optB86b-vdW on r2SCAN geometries gives Sb in solid solution in titanium carbide (TiC) (space group Fm-3m) (rich limits from the elemental reference phases or the onset of spontaneous vacancy formation, neglecting secondary compound phases) (remark: the same calculation in r2SCAN missed its lab check; this route is in doubt) a Ti-rich equilibrium activation enthalpy of diffusion via V_Ti, with its most stable site as the zero of energy of 9.10 eV and an activation energy for Ti-vacancy-mediated diffusion at equilibrium under C-rich conditions, referenced to the most stable site of 7.76 eV.